Computed values

The reaction Cl* + MoO2Cl2 → MoO2Cl3* (bound by one of its O in the place of that Cl) on Cl-terminated monoclinic HfO₂(1̄11) (2.3 terminal and 6.9 bridging Cl nm⁻²) (supercell area of 1.31 nm²) was studied in r2SCAN+rVV10 (remark: this method missed its lab check on barriers; includes the strain of a crowded layer), where its activation barrier relative to the adsorbed state equals 0.61 eV and its ETS − E(separated reactants) equals 0.13 eV. The reaction Co(CO)2* + H2 → CoH(CO)2* + H* (with that H on an atom that held the fragment) on methylated amorphous SiO2 (a model of SiOCH), with 2.8 Si-CH3 and 1.4 OH per nm², carrying the product of O-H* + CoCp(CO)2 → O-Co(CO)2* + CpH (1.45 nm² cell) was studied in rev-vdW-DF2//r2SCAN+rVV10 (remark: not checked against measurements; one patch of a glass that a learned potential made; the slab may have a lower form), where its activation barrier relative to the adsorbed state equals 0.45 eV. Within optB88-vdW//r2SCAN+rVV10, the reaction [C6H6N]* + InCp → C5H5* + [C6H6N]In (InCp = (cyclopentadienyl)indium) at a full inhibitor layer of aniline (bound by aniline → C6H6N* + ½ H2; 4.5 per nm²) on pristine TiN(100) (supercell area of 1.78 nm²) (remark: not checked against measurements; from a constrained structure, not a true saddle; its electronic state is in doubt) is found to have an activation barrier relative to the adsorbed state of 4.19 eV. The reaction Si-H* + MoCl5 → Si-MoCl4* + HCl on OH/H-terminated Si(100)-(2×1) (one of each per dimer, all OH on the same side of the dimer row) (supercell area of 1.18 nm²) was studied in r2SCAN+rVV10 (remark: this method missed its lab check on barriers; a lower path may exist; a lower, reacted state exists; includes a surface proton's move), where its activation barrier relative to the adsorbed state equals 1.41 eV. The reaction Si-H* + MoCl5 → Si-MoCl4* + HCl on β-Si3N4(0001) with 6.0 Si-H and 6.0 NH per nm² (1.50 nm² cell) was studied in rev-vdW-DF2//r2SCAN+rVV10 (remark: r2SCAN+rVV10 missed its lab check on barriers; an approximate top, which may be no true saddle; includes a rearrangement of the surface; the adsorbed molecule has a nearly broken bond), where its activation barrier relative to the adsorbed state equals 1.02 eV. Within r2SCAN+rVV10, the reaction imidazole → C3H3N2* + H* (by C-H scission) on bare Ru(0001) (1.01 nm² cell) (remark: this method missed its lab check on barriers; a lower path may exist) is found to have an activation barrier relative to the adsorbed state of 0.43 eV and an ETS − E(separated reactants) of -1.61 eV.